DFT results

| Crystal | Space group | System | Functional | Remark | Result |
|---|---|---|---|---|---|
| amorphous phase of In-Ga-Zn-O with 2:1:2 cation stoichiometry | - | O atom (bonded to 1 In and 3 Zn at 1.91 to 2.36 Å), defect-free, melt-quenched sample 7 | r2SCAN meta-GGA | such values missed their lab check; a learned potential made the glass | C_Q(¹⁷O) -2.64 MHz; EFG asymmetry parameter η 0.89 |
| Co_i in amorphous Y2O3 | - | charge q = +1, EF − E_VBM = Eg/2, mean of the per-cell minimum-energy sites | r²SCAN+rVV10 on r²SCAN geometries | not checked against measurements; a learned potential made the glass; the glass settled further in some cells | E_sol (ref. bulk Co) 0.59 eV; solution energy relative to an isolated Co atom -4.30 eV |
| F-43m InP with [Sb_P] = 1.2×10²¹ cm⁻³ (6.25% of P sites) | - | periodically arranged neutral impurities, cell dimensions from r2SCAN+rVV10 for the undoped crystal, no spin-orbit interaction | r2SCAN meta-GGA | not checked against measurements | rms electron–defect scattering matrix element of the dopant multiplied by supercell volume Ω, for q = 1.07 Å⁻¹ at 0.81 eV from the conduction band edge 46 eV Å³ |
| the reaction Si2H6* → 2 SiH3* on Rh(111) precovered with 11.9 F per nm² | - | 1.01 nm² cell | RPBE//rev-vdW-DF2 | not checked against measurements; an adsorbed state may be short-lived; it may split as it lands | energy of reaction with all species adsorbed separately 0.33 eV |
| N(ads) on Mo(110) with an existing C6H6 coverage of 1.7 nm⁻² | - | simulation cell of 1.75 nm² in the surface plane | rev-vdW-DF2 | - | total net Bader charge summed over the adsorbate atoms -1.24 e; change in surface work function after adsorption 0.09 eV; ω_max of the adsorbate (harmonic) 551 cm⁻¹ |
| Si(100)-(2×1), with one F on each dimer atom | - | etch step F(g) → F (on its neighbour Si), with the surface's Si-Si parted (the first reaction of F• near the C-Si back bond of (*Si)2CF2; once the site has reacted with 1 F2; C in place of the reacting Si atom), 1.18 nm² cell | HSE06-D3(BJ)//r²SCAN+rVV10 | not checked against measurements; the path was followed in a higher electronic state | ΔE from the separated reactants to the product -3.07 eV |
| a-Ga-Zn-O (cation ratio Ga:Zn = 1:2) | - | O atom (bonded to 1 Ga and 2 Zn; 2.95 Å from the defect) at interstitial H (charge -1; as a hydroxyl; nearest metals Zn at 2.5 Å, Ga at 2.5 Å, Zn at 2.6 Å, Ga at 2.7 Å and Zn at 2.8 Å) | LAK on r²SCAN geometries | such values missed their lab check; a learned potential made the glass; it may ionize in a larger cell; metals trap two of the electrons, and in HSE06 such forms are almost never as stable as charge +1; the sign means little, as η is near 1 | C_Q(¹⁷O) -3.76 MHz |
| gas-phase insertion reaction of GeH2 with SiCl(CH3)3 giving CH3Si(CH3)2GeH2Cl | - | - | ωB97X-D3(BJ) | - | entropy of activation at 298 K with respect to the free reactants (singlet channel, 1 bar standard state) -162.7 J/(mol K); zero-point energy correction to the activation enthalpy from separated reactants (singlet pathway) 10.6 kJ/mol |
| polar orthorhombic hafnium oxide | #29 | Zr-on-Hf substitution adjacent to a Zr-on-Hf substitution, charge -1, spin 1/2, about C1 symmetry, nucleus: O with 2 Hf at 2.01 to 2.08 Å and 1 Zr at 2.19 Å, 3.58 Å from the atom with the most spin | HSE06 hybrid DFT | the electron may be partly the host's own | p contribution to the site's PAW-sphere spin magnetisation 0.018 electrons |
| transition state of the gas-phase protolysis Ir(cod)Cp + CH3OH → Ir(CH3O)(cod) + CpH | - | singlet path; cod: 1,5-cyclooctadiene | ωB97X-D3(BJ) | - | bond-breaking Ir···C distance 2.30 angstrom; MBO of the breaking Ir–C bond 0.80; bond-breaking H···O distance 1.34 angstrom; MBO of the breaking H–O bond 0.28; incipient Ir–O bond distance 2.04 angstrom; forming-bond Ir-O Mayer BO 0.46 |
| O vacancy near the a-Al2O3/SnO(001) interface | - | 2.7 Å into the SnO from interface 1, total charge +2, reaction: H in the O vacancy + H on a nearby anion → the vacancy + H2 | HSE06+D3(BJ) | one path at one site in one model; not checked against measurements | energy of the final state relative to the initial state 1.16 eV |
| beta-Ga2O3 | C2/m | Zn on Ga's site next to interstitial Li, charge +1, spin 1/2, on the Ga site with 4 O at a mean 1.84 Å, about C1 symmetry, nucleus: O with 2 Ga at 1.90 to 2.01 Å and 1 Zn at 1.92 Å, with the most spin | HSE06 hybrid DFT | - | a_iso(¹⁷O) -80.4 MHz; ¹⁷O anisotropic HFCC A_aniso (A∥ = A_iso + 2A_aniso) -99.5 MHz; ¹⁷O CQ -7.90 MHz; EFG asymmetry parameter η 0.39; site spin magnetisation (Voronoi-cell integration) 0.621 electrons; s-projected spin magnetization within the atom's PAW sphere 0.014 electrons |
| amorphous phase of In-Ga-Zn-O with 3:2:1 cation stoichiometry | - | Zn atom (bonded to 5 O at 1.97 to 2.16 Å), defect-free, melt-quenched sample 6 | r2SCAN meta-GGA | such values missed their lab check; a learned potential made the glass; the sign means little, as η is near 1 | ⁶⁷Zn C_Q -17.7 MHz; EFG asymmetry parameter η 0.99 |
| beta-silicon nitride | #176 | vacant N site adjacent to interstitial H, 3-fold Si-coordinated N site, mean distance 1.74 Å, total magnetic moment 0 μB for q = 0 and 1 μB for q = -1, metastable configuration for q = 0 | HISS + one-dimensional multiphonon theory with HSE06 coupling | one charge is never the lowest (negative U); one vibration describes it poorly; from an extrapolated curve; depends on where the coupling is taken; such values missed their lab check badly, and real capture can be far faster | electron capture cross section by direct multiphonon emission at 300 K for the defect in charge state 0 5.5e-16 cm² |
| Ge(111) with a full top-site H termination (one H per top Ge atom) after adsorbing 0.8 HCl per nm² | - | lateral cell area of 1.25 nm² | r²SCAN+rVV10 | a rebuilt layer, which a real surface needn't reach; from a provisional projection | initial mean ICOHP of intact Ge–Ge backbonds, surface Ge later bonded to 1 added Cl -5.29 eV; bond-averaged ICOHP for intact back bonds from surface Ge with 1 added Cl to neighboring Ge, after modification -5.14 eV |
| gas-phase Rh(CH3)Cl2···Al(CH3)3 adduct formed prior to ligand exchange to Rh(CH3)2Cl and Al(CH3)2Cl | - | triplet state | r²SCAN-D4//ωB97X-D3(BJ) | not checked against measurements | H(298 K) − ΣH(free reactants, 298 K) -67.1 kJ/mol |
| wurtzite aluminum nitride | #186 | Be-on-Al substitution adjacent to a vacant N site, charge -1, spin 1/2, about Cs symmetry, nucleus: Al with 3 N at 1.90 to 1.91 Å, with the most spin | HSE06 hybrid DFT | the isotropic part lacks core polarization | smallest-magnitude principal value of the ²⁷Al hyperfine tensor 426 MHz; intermediate-magnitude principal value of the ²⁷Al hyperfine tensor 427 MHz; principal ²⁷Al hyperfine coupling of largest magnitude 500 MHz |
| outward diffusion of O at the N-terminated ε-TaN(10-11) surface | - | the most weakly bound atom of an adsorbed layer of 9.5 O atoms/nm² (8 per cell), with the others left on the surface, from its most stable site 2.15 to 4.3 Å deep to that up to 2.15 Å deep | rev-vdW-DF2 | not checked against measurements; the layer reconstructs the surface, and other reconstructions may be lower; a whole plane shifted sideways, so it may depend on the slab's size; metastable, as a structure with a displaced host atom lies lower; the saddle leads to a state with a displaced host atom; not the effective barrier, as the route passes a lower minimum that would trap the atom | saddle-point energy relative to the initial site, ZPE not included 1.28 eV |
| initially bare rutile GeO2(110), after replacing 3.7 O per nm² by S | - | 1.07 nm² cell | r²SCAN+rVV10 | a rebuilt layer, which a real surface needn't reach; from a provisional projection; sensitive to the slab's thickness | bond-averaged S-Ge ICOHP for added S atoms with Ge coordination number 2 -6.30 eV; mean BO(S–Ge) by ICOBI, added S bonded to 2 Ge 0.91 |
| aqueous-phase ligand substitution [Zn(H2O)6]²⁺ + C6H12NO4⁻ → [Zn(C6H12NO4)(H2O)2]⁺ + 4 H2O | - | ligand, in any protonation state: bicinate | PBE0-D3(BJ)/SMD//B3LYP-D4 with no outer waters | the same calculation in ωB97M-V/SMD missed its lab check; the method's mean absolute error on like measurements is 10.0 log units | log10 of the stability constant at 25 °C 17.0 |
| cubic aluminum arsenide (AlAs) | #216 | relaxed [100] tensile loading at a fixed hydrostatic pressure of −2 GPa, stress and strain measured from equilibrium at that pressure | r2SCAN meta-GGA | - | transverse strain ε_[010] under an applied tensile strain of 1% -0.3 %; transverse strain ε_[010] under an applied tensile strain of 2.5% -0.7 %; transverse strain ε_[010] under an applied tensile strain of 5% -1.4 %; transverse strain ε_[010] under an applied tensile strain of 7.5% -1.9 %; transverse strain ε_[010] under an applied tensile strain of 10% -2.5 %; transverse strain ε_[010] under an applied tensile strain of 12.5% -2.8 % |
| cubic nickel monoaluminide (NiAl) | #221 | random substitution of nickel by molybdenum, 2.8 defects per 100 lattice sites, i.e. 6% of the Ni sublattice | DFT (PBEsol) | - | mass density 6.10 g/cm3; volume change relative to the perfect crystal with the same number of lattice sites (uncertainty at least 0.5 percentage points) 2.3 % |
| uncovered (110) surface of SnO2 with the rutile structure | - | ordered monolayer of the carboxylic acid C12H24O2 (R-COOH → RCOO* + H*, R = undecyl, H* on a surface anion), surface density 4.66 molecules per nm², 2 in each cell | r²SCAN+rVV10 on rev-vdW-DF2 geometries | not checked against measurements; sensitive to the slab's thickness; not every molecule is bonded to the surface; protons moved, so the layer isn't quite the equation's product | ΔE_rxn per molecule (vs uncoated surface + gas, negative if favourable) -2.87 eV |
| bare monoclinic ZrO2(001) | - | etch step SF4(g) → 2 F (each on 2 Zr) + SF2 (on 1 O), with the surface's Zr-O parted (SF4 breaking its S-F bond), 1.07 nm² cell | RPBE//r²SCAN+rVV10 | not checked against measurements; the surface is metastable, as it has a lower form | ΔE from the separated reactants to the product -3.65 eV |
| amorphous In-Zn oxide (In:Zn = 1:1) | - | O atom (of a hydroxyl; neighbours Zn at 2.03 Å (which has 4 O), In at 2.22 Å (6 O), In at 2.41 Å (5 O); H at 0.980 Å; 0.98 Å from the defect) at interstitial H (charge +1; as a hydroxyl; nearest metals In at 2.4 Å, Zn at 2.4 Å, In at 2.7 Å, Zn at 2.7 Å and In at 2.7 Å) | LAK with a full core hole on r²SCAN geometries | such values missed their lab check; a learned potential made the glass | shift in the O K-edge absorption threshold with respect to the same atom without the defect 2.14 eV; O K-edge absorption centroid shift relative to the same atom without the defect 0.86 eV |
| amorphous Ga-Zn oxide (Ga:Zn = 2:1) | - | O atom (bonded to 2 Ga and 1 Zn; 3.22 Å from the defect) at interstitial H (charge -1; as a hydroxyl; nearest metals Ga at 2.4 Å, Zn at 2.5 Å, Zn at 3.1 Å, Ga at 3.1 Å and Zn at 3.2 Å) | LAK on r²SCAN geometries | such values missed their lab check; a learned potential made the glass; it may ionize in a larger cell; metals trap two of the electrons | C_Q(¹⁷O) 4.28 MHz |
| reaction Zr(cyclo[CCHCHCHCH])* → Zr* + cyclo[CCHCHCHCH]* on Al-terminated D023-ZrAl3(110) | - | - | rev-vdW-DF2 | this method missed its lab check | ETS − EIS, with the adsorbed reactant as initial state 2.29 eV |
| clean MgO(100) surface | - | surface Mg atom (bonded to 5 O, and to N of the adsorbate; 0.1 Å above the adsorbate-free surface's top heavy atom; one of 2 alike) beside intact adsorbed SiMe2(NMe2)2, surface concentration Γ = 0.71 nm⁻² | PBEsol ΔSCF on r²SCAN+rVV10 geometries | its lab check passed, but had no case like this; its calibration, in a metal, may not carry over | BE(Mg 2p3/2) relative to E_vac of the surface prior to adsorption (single-line experimental calibration) 53.49 eV |
| reaction C2H2* → 2 CH* on Al/Cu-terminated θ-CuAl2(101) | - | - | RPBE//rev-vdW-DF2 | not checked against measurements | energy of reaction with all species adsorbed separately 1.03 eV |
| amorphous phase of In-Ga-Zn-O with 1:1:4 cation stoichiometry | - | O atom (neighbours Ga at 1.81 Å (which has 4 O), Zn at 1.95 Å (4 O), Zn at 1.95 Å (4 O)), defect-free quenched configuration #5, spectral broadening 1 eV, measured ZnO peak used as the energy calibration standard | r²SCAN with half a core hole | such values missed their lab check; a learned potential made the glass | oxygen K-edge XAS onset (0.25 Mb cross-section threshold) 532.19 eV; normalized first moment of the O K-edge XAS spectrum over 528–548 eV 538.83 eV; location of the 1st of 2 maxima in the O K-edge absorption cross-section 536.8 eV; O K-edge XAS peak position (peak 2 of 2) 542.2 eV |
| clean α-Al2O3(0001) | - | F atom (bonded to Ta; one of 2 alike) of intact adsorbed TaF5, surface concentration Γ = 0.73 nm⁻² | r²SCAN on r²SCAN+rVV10 geometries | - | ground-state QTAIM charge of F -0.62 e; final-state Bader charge of F, including the core-hole charge 0.03 e; extra electrons in the adsorbate's Bader volumes with the core hole relative to the ground state (overestimate of charge transfer) 0.26 |
| HBr-covered GaN(10-10) (6.1 HBr/nm², initially bare) | - | lateral cell area of 0.99 nm² | HSE06//r²SCAN+rVV10 | - | ΔV_vac relative to the unmodified surface, referenced to the bulk-like potential in the slab interior 1.65 eV |